{"compound": "diffusion of the Si vacancy along the coherent interface of C54 TiSi2(001) with O-terminated α-quartz SiO2(0001)", "system": "matched at 1:1 surface cells, rotated by 0.1°, SiO2 strained by -2.9% and -3.4%, with a the shortest axis and c the longest", "method": "RPBE", "remark": "the same calculation in r2SCAN missed its lab check; an idealized interface", "barrier height for diffusive migration along [110] [eV]": 1.44, "E_m (in-plane, ⊥ [110]) [eV]": 1.28, "minimum migration barrier over directions, relative to the bulk value [eV]": 0.87, "migration barrier in the easiest direction minus the bulk's, plus the segregation energy [eV]": -1.56}
{"compound": "vacuum-separated Hf0.5Zr0.5O2 (001) slab containing 6 cation planes and constructed from the non-centrosymmetric orthorhombic structure (space group Pca2_1)", "system": "polar axis c, Hf and Zr in alternate planes, with 1 × (O replaced by N on the positive face and O replaced by F on the negative face) per 26 Å² cell", "method": "r2SCAN on r2SCAN+rVV10 geometries", "remark": "not checked against measurements", "surface formation energy (mean of both faces, relative to the crystal and free HF and NH3 and H2O at 0 K) [J/m2]": 2.29, "energy relative to the bulk monoclinic (P21/c) phase and free HF and NH3 and H2O at 0 K [meV per cation]": 686.4, "energy of the uncleaved crystal above the bulk monoclinic phase (space group P21/c) [meV per cation]": 55.3, "electron potential energy in vacuum outside the positive polar surface minus that outside the negative one [eV]": 0.43}
{"compound": "the reaction SiH2Cl2* → SiHCl2* + H* on Si/Ti-terminated Ti5Si3(0001)", "method": "RPBE//rev-vdW-DF2", "remark": "its magnetic state may differ from rev-vdW-DF2's; the program warned about an electronic state; the saddle has no imaginary mode on a rigid slab; it probably has a faster way to split", "activation energy from the adsorbed reactant [eV]": 0.44}
{"compound": "(001)-oriented SrRuO3/P4mm-BaTiO3/SrRuO3 heterostructure with RuO2-terminated electrodes under short-circuit boundary conditions", "system": "17 cation planes thick, ending in BaO, cubic perovskite SrRuO3 strained to fit the film, abrupt single-domain model, with La in place of all the outermost cations at its top interface, polarized away from the top interface, reached by spontaneous reversal from the opposite polarity, at the interface that the polarization points away from", "method": "r2SCAN+rVV10", "remark": "not checked against measurements", "interfacial O–Ru contact density (O in the film, Ru in the electrode) [per nm²]": 6.4, "shortest O(film)–Ru(electrode) distance [Å]": 2.00, "average length of interfacial contacts between O atoms of the film and Ru atoms of the electrode [Å]": 2.00, "interfacial La–O contact density (La in the film, O in the electrode) [per nm²]": 25.4, "shortest La(film)–O(electrode) distance [Å]": 2.61, "average length of interfacial contacts between La atoms of the film and O atoms of the electrode [Å]": 2.61}
{"compound": "amorphous 1:3:6 indium-gallium-zinc oxide", "system": "Zn atom (bonded to 4 O; 3.10 Å from the defect) at an O vacancy holding two H (charge +2; as one H on metal and a hydroxyl; the missing O was bonded to 1 Ga and 3 Zn; nearest metals Ga at 1.8 Å, Zn at 2.1 Å, Zn at 2.3 Å, Zn at 2.8 Å and Zn at 3.3 Å)", "method": "r²SCAN", "remark": "not checked against measurements; a learned potential made the glass; the structure isn't a minimum in HSE06; without the cell's charged background, about 0.2 eV higher per unit of positive charge; with the core hole its sign may differ", "Zn 1s BE shift (initial state only) vs. mean Zn BE of the defect-free film [eV]": 0.38, "Zn 1s BE shift (initial state only, same atom, defective minus pristine) [eV]": 0.02}
{"compound": "H2PO4⁻-assisted hydrolysis of the Si–N bond in Si(NHSiH3)2F-NHSiH3 (a silicon nitride cluster model) in aqueous solution", "system": "3 further explicit waters, etchant at 1 mol/L, associative path", "method": "ωB97M-V/SMD//B3LYP-D4", "remark": "this method missed its lab check", "free energy of the pre-reaction complex with respect to the isolated reactants at 25 °C [kJ/mol]": 26.4, "ΔG of TS1 for Si-O bond formation at 25 °C with respect to the separate reactants [kJ/mol]": 42.5, "Gibbs free energy of the first intermediate (adduct) relative to the separated reactants at 25 °C [kJ/mol]": 37.2, "ΔG(separated reactants → TS2) at 25 °C (H transfer) [kJ/mol]": 45.0, "G_rel of intermediate 2 (adduct, 25 °C, reference: reactants at infinite separation) [kJ/mol]": 40.2, "free energy of the third activated complex (H transfer) relative to the sum of the individual reactant free energies at 25 °C [kJ/mol]": 47.2}
{"compound": "a-TiO2 slab with 4.1 surface OH per nm²", "system": "reaction butanal → butanal* (bound by its C and its O), 1.46 nm² cell", "method": "r2SCAN+rVV10", "remark": "not checked against measurements; one patch of a glass that a learned potential made", "ΔE, separated reactants → adsorbed products [eV]": -0.88}
{"compound": "clean (111) surface of copper", "system": "C atom (in C6H18N3Ti; bonded to 3 H and N; one of 6 alike) of the adsorbed product of the step Ti(NMe2)4 → Ti(NMe2)3* + NMe2*, coverage 1.14 per nm²", "method": "r2SCAN ΔSCF on r2SCAN+rVV10 geometries", "remark": "its lab check passed, but had no case like this; the product may have lower forms", "C 1s binding energy (referenced to the Fermi level, calibrated to one measured line) [eV]": 285.53}
{"compound": "LaF3(0001)", "system": "reaction LaCl2* + F* + SiCl4(g) → LaCl3* + SiFCl3(g) at a top La atom (originally bonded to 9 F), 1.33 nm² cell", "method": "RPBE//r2SCAN+rVV10", "remark": "not checked against measurements", "energy change on ligand uptake [eV]": -0.36}
{"compound": "cubic NiAl", "space_group": "No. 221", "system": "freestanding 1.29 nm thick membrane with (100) surface orientation, made, 9 atomic layers, both faces Al-terminated, with 6.1 Cl atoms/nm² adsorbed in an ordered layer on the top face", "method": "PBEsol on rescaled r2SCAN geometries", "DOS at E_F per conductor atom [states/(eV atom)]": 0.468}
{"compound": "H-terminated Si(100)-(2×1), one H per dimer atom, after substituting F for 6.8 H per nm²", "system": "1.18 nm² cell", "method": "rev-vdW-DF2//r2SCAN+rVV10", "remark": "r2SCAN+rVV10 missed its lab check on level shifts", "change in vacuum level on surface modification, aligned to the potential in the slab interior [eV]": 1.56}
{"compound": "cubic NiSi2", "space_group": "No. 225", "system": "freestanding 1.02-nm-diameter nanowire oriented along the [110] direction, 24 atoms per repeat, as Ni8Si16", "method": "r²SCAN", "fraction of bulk bonds broken in the ideal cut (bond cutoff 2.8 Å) [%]": 22, "proportion of under-coordinated atoms in the unrelaxed, as-cut geometry [%]": 71}
{"compound": "the gas-phase dissociative electron attachment e⁻ + CuF(vtms) → CuF⁻ + SiMe3(vinyl)", "system": "vtms: vinyltrimethylsilane", "method": "PBE0-D3(BJ)//ωB97X-D3(BJ)", "remark": "not checked against measurements", "thermochemical threshold E_th(0 K) [eV]": 0.73}
{"compound": "β-phase Si3N4(0001) covered by 6.0 OH and 6.0 NH per nm²", "system": "reaction N-H* + Ru(EtCp)(NC4H4) → N-Ru(EtCp)* + pyrrole (Ru(EtCp)(NC4H4) = (ethylcyclopentadienyl)(pyrrolyl)ruthenium), 1.50 nm² cell, gas at 10 Pa", "method": "transition-state theory on rev-vdW-DF2//r2SCAN+rVV10", "remark": "this method missed its lab check on sticking probabilities; a higher saddle may lie on the way; other bonds change too; the saddle may be that of another motion; the slab has a lower form; with estimated vibrations", "log10 of the site-normalized net reaction rate in s⁻¹ at 150 °C, with competing channels neglected": -9.6, "log10 of the site-normalized net reaction rate in s⁻¹ at 250 °C, with competing channels neglected": -7.1, "log10 of the site-normalized net reaction rate in s⁻¹ at 350 °C, with competing channels neglected": -5.6, "log10 of the site-normalized net reaction rate in s⁻¹ at 450 °C, with competing channels neglected": -4.7}
{"compound": "adsorbed TiCl3 on Si–Ti-terminated C54-TiSi2(131) (lattice constants ordered a < b < c)", "method": "rev-vdW-DF2", "ΔE_ZPE,ads [eV]": 0.03, "net charge of the adsorbed species by Bader analysis [e]": -0.28, "ΔWF on adsorption, 1.11 nm² per adsorbate [eV]": 0.54, "harmonic ν_max of the adsorbate [cm⁻¹]": 404}
{"compound": "amorphous HfO2 with 6.7 OH per nm²", "system": "reaction O-H* + Hf(MeCp)2Me2 → O-Hf(MeCp)2Me* + CH4 (Hf(MeCp)2Me2 = dimethylbis(methylcyclopentadienyl)hafnium) at a full inhibitor layer of bis(dimethylamino)dimethylsilane (bound by SiMe2(NMe2)2 + H* → SiC4H12N* + C2H7N; 1.7 per nm²), 1.19 nm² cell, gas at 10 Pa", "method": "transition-state theory on rev-vdW-DF2//r2SCAN+rVV10", "remark": "not checked against measurements; crowded by its periodic images; one patch of a glass that a learned potential made; with estimated vibrations", "log10 of the site-normalized net reaction rate in s⁻¹ at 150 °C, with competing channels neglected": -19.0, "log10 of the site-normalized net reaction rate in s⁻¹ at 250 °C, with competing channels neglected": -16.0, "log10 of the site-normalized net reaction rate in s⁻¹ at 350 °C, with competing channels neglected": -13.9}